Calculated properties

Formula; Symmetry; expt.; Functional; Remark; Result
Ti3P; Pm-3n; Ti3P (P42/n): density = 4.624 g/cm³ (X-ray); r²SCAN; -; "volumetric mass density 4.92 g/cm^3; energy relative to competing phases 313 meV/atom; cohesion energy 4.97 eV atom⁻¹; DOS(E_F) 1.39 per eV per atom"
KSmS2; R-3m; -; HSE06; 4f levels left out; theoretical VBM–CBM gap 3.11 eV
BeSiF6; Imm2; -; HSE06; -; "theoretical E_g^dir 9.56 eV; volumetric mass density 2.73 g/cm^3; energy relative to competing phases 122 meV/atom"
CsVH3; P4/mmm; -; r2SCAN+rVV10; -; formation energy from the elements 0.17 eV atom⁻¹
UTi2O6; C2/m; density = 6.36 g/cm³ (brannerite, single crystal, X-ray density); r²SCAN; -; "volumetric mass density 6.34 g/cm^3; energy relative to competing phases -13 meV/atom; cohesion energy 7.00 eV atom⁻¹"
Rb4Ti4Si3O16; R3m; -; r²SCAN; -; theoretical E_g^dir 3.80 eV
Fr2HfCl6; P-31m; -; HSEsol; -; formation energy from the elements -2.08 eV atom⁻¹
Ca2MnTaO6; P21/m; -; r2SCAN+U; -; "maximum local magnetic moment 3.39 μB; saturation magnetic polarisation J_s 0.00 T; energy of the lowest non-ferromagnetic order relative to the ferromagnetic state -3 meV per magnetic atom"
K3Sr2Bi3Se8; R-3m; -; r2SCAN+rVV10; -; relative mass loss Δm/m_0 for the first Se removal step 15.3 %
Li5SiN3; C2221; -; r²SCAN; -; volume 8.5 Å^3/atom
KFeCr2O8; C2/m; -; r²SCAN; -; volume 15.1 Å^3/atom
UPtAs; P63/mmc; -; r²SCAN; -; "maximum local magnetic moment 2.53 μB; saturation magnetic polarisation J_s 0.00 T; magnitude of the spin polarisation of the Fermi-level density of states 0.0 %; energy of the lowest non-ferromagnetic order relative to the ferromagnetic state -7.2 meV per magnetic atom"